First-principles data

* Al1 La2 Pd6(10-10) [P-3m1], 19.8 Å thick film: HSE12s electron work function 3.14 eV
* Ag1 Al1 La1 Y1 [F-43m]: DFT-PBEsol volume 25.2 Å³/atom
* Pd5 Ti3 [P4/mmm], Ti-site Ni (NiTi) (next to 9 Pd and 5 Ti), substituted fraction x = 1/12: DFT-PBEsol energy of substitution 0.93 eV
* Cu2 Ni1 Sn4(10-11) [R-3m], 10.8 Å thick film: DFT-HSE06 electron work function 4.38 eV
* zirconium carbosulfide MAX phase(11-20), 6.8 Å thick film: DFT-r2SCAN density of states within about 0.2 eV of the Fermi energy 0.534 states/eV per atom
* Ca1 Pt4 Sn2 Y1(11-20) [P-6m2], 4.5 Å thick film: r2SCAN+SOC (remark: doubtful) density of states within about 0.2 eV of the Fermi energy 0.557 states/eV per atom
* Ge1 Mo1 Zr1(001) [Pnma], 12.4 Å thick film: r2SCAN+SOC density of states within about 0.2 eV of the Fermi energy 0.575 states/eV per atom
* Mn2Fe4Co [R3m]: MEAM (force field) (remark: without LO-TO splitting) top zone-centre optical mode 287 cm^-1